First-principles data

crystal & space group & case & theory & net unpaired spin on all gallium atoms combined [electrons] & net unpaired spin on all indium atoms combined [electrons] & net unpaired spin on all oxygen atoms combined [electrons] & net unpaired spin on all zinc atoms combined [electrons] \\
\hline
InGaZnO4 & P2/m & Zn on Ga's site, Ga and Zn ordered in rows, charge 0, spin 1/2, about Cs symmetry & DD-PBE0 on HSE06 geometries & -0.01 & 0.00 & 1.00 & 0.01 \\